DFT results

At the DFT-LDA level, HfTi$_3$Si$_8$ (C222, #21) (+1% biaxial strain in the (001) plane) shows a density of states within about 0.4 eV of the Fermi level of 0.349 states/eV per atom, an energy relative to the unstrained cell of 3.017 meV/atom and a mean in-plane stress, positive in tension of 3.685 GPa.